Calculated properties

| Crystal | Space group | Theory | Heat of formation [eV per atom] |
|---|---|---|---|
| InAl₃P₃N | Pmm2 | LDA | -0.6 |